At the DFT-r2SCAN level, Al2NiZr6 [P-62m, #189] (remark: metallic, and in good metals electrons carry most of the heat) shows a ratio of bulk to shear moduli (K/G) of 1.95, a longitudinal elastic wave velocity (vl) of 5.54 km s⁻¹, a transverse wave speed cT of 3.06 km s⁻¹, a mean sound speed of 3.41 km s⁻¹, a T_Debye of 372 K and a minimum lattice contribution to the thermal conductivity of 0.87 W m-1 K-1.